We ran rVV10 on Pb substituting for In (site 2 of 7) in In7GaSe6S2 (P3m1) (1 in 21) (remark: doubtful) and found that its substitutional energy is 1.1 eV. When C substituting for N in La2NiN2 (I4/mmm) (1 in 10) is calculated with DFT-PBEsol, the substitutional energy is 2.9 eV. When Ta incorporated on the Ti sublattice (Ta_Ti) in Ti4Ir7Si6 (Im-3m, #229) (1 in every 8 substituted) is calculated with optPBE-vdW (remark: doubtful: it includes the strain energy of another functional's geometry), the substitutional energy is 1.3 eV. We ran PET-OMAD-S (machine-learned potential) on Zn incorporated on the Ga sublattice (Zn_Ga) (next to 1 As and 3 Sb) in In5Ga2As3Sb4 (Cm, #8) (1 in every 6 substituted) and found that its substitutional energy is 0.4 eV. When Ge substituting for Cu in Ti4Cu2O (Fd-3m) (1 in 8) is calculated with DFT-PBEsol, the substitutional energy is -1.1 eV. When In incorporated on the Al sublattice (In_Al) in Hf3Rh2Al3 (P-62m, #189) (1 in every 9 substituted) is calculated with hybrid DFT (HSE06) (remark: doubtful: it includes the strain energy of another functional's geometry), the substitutional energy is 0.2 eV. We ran DFT (LDA) on Ga incorporated on the Ge sublattice (Ga_Ge) in Cs2GeF2Cl4 (I4/mmm, #139) (1 in every 4 substituted) and found that its substitutional energy is 0.7 eV. We ran hybrid DFT (HSE06) on P incorporated on the N sublattice (P_N) in V3Ga2N (P4132, #213) (1 in every 4 substituted) (remark: doubtful: it includes the strain energy of another functional's geometry) and found that its substitutional energy is 1.2 eV. When Se incorporated on the Sb sublattice (Se_Sb) in RaCdSbF (P4/nmm, #129) (1 in every 8 substituted) is calculated with DFT (r2SCAN) (remark: doubtful), the substitutional energy is -0.7 eV. When Li incorporated on the Mg sublattice (Li_Mg) in Ca2MgRuO6 (C2/m, #12) (1 in every 4 substituted) is calculated with SevenNet-0 (machine-learned potential), the substitutional energy is 2.5 eV. We ran PBEsol+D3(BJ) on As incorporated on the C sublattice (As_C) (site 2 of 2) in AgC2N3 (Pnma, #62) (1 in every 16 substituted) (remark: doubtful: it includes the strain energy of another functional's geometry) and found that its substitutional energy is 2.1 eV. When Zn incorporated on the Pt sublattice (Zn_Pt) in La2ScPt2 (P4/mbm, #127) (1 in every 12 substituted) is calculated with hybrid DFT (HSE06), the substitutional energy is 2.2 eV. We ran hybrid DFT (HSE06) on Tl incorporated on the Ga sublattice (Tl_Ga) (5-fold site) in Ba2CuGa3Al4 (C222, #21) (1 in every 9 substituted) and found that its substitutional energy is 0.6 eV. We ran AM05 on Cd incorporated on the Na sublattice (Cd_Na) in Na2RuF6 (P-31m, #162) (1 in every 6 substituted) (remark: doubtful: it includes the strain energy of another functional's geometry) and found that its substitutional energy is 2.2 eV. We ran optPBE-vdW on Cd incorporated on the Ga sublattice (Cd_Ga) (site 1 of 3) in La4Ga3Sn (Pmm2, #25) (1 in every 12 substituted) (remark: doubtful: it includes the strain energy of another functional's geometry) and found that its substitutional energy is 0.9 eV. We ran hybrid DFT (HSE06) on P substituting for As (4-fold site) in LaCoNiAs2 (Cmme) (1 in 12) and found that its substitutional energy is -0.5 eV. We ran optB86b-vdW on Cd incorporated on the In sublattice (Cd_In) in Sc3InO2 (Pmmn, #59) (1 in every 4 substituted) (remark: doubtful: it includes the strain energy of another functional's geometry) and found that its substitutional energy is 0.3 eV. We ran DFT-PBEsol on Sn substituting for Ga in NaGaGeO4 (I-4) (1 in 5) and found that its substitutional energy is 2.4 eV. We ran r²SCAN+D3(BJ) on Sc incorporated on the Ca sublattice (Sc_Ca) (18-fold site) in Ca3Au9Sn2 (C2/m, #12) (1 in every 6 substituted) and found that its substitutional energy is 0.1 eV. When Ag substituting for Ir in Nb6IrNi (Pm-3) (1 in 4) is calculated with DFT (r2SCAN), the substitutional energy is 3.0 eV. When Hf incorporated on the Ti sublattice (Hf_Ti) in Ti3AuC (Pm-3m, #221) (1 in every 21 substituted) is calculated with PET-OMat-S (machine-learned potential), the substitutional energy is 0.1 eV. When Pt incorporated on the Au sublattice (Pt_Au) (11-fold site) in Au4Ag7 (P-6m2, #187) (1 in every 16 substituted) is calculated with r²SCAN+D3(BJ), the substitutional energy is 0.1 eV. We ran hybrid DFT (HSE06) on Sb substituting for Cu in T′-La2CuO4 (I4/mmm) (1 in 5) and found that its substitutional energy is -0.9 eV. We ran SOGGA on Bi substituting for Pd in L12 PdCu3 (Pm-3m) (1 in 8) and found that its substitutional energy is 1.2 eV.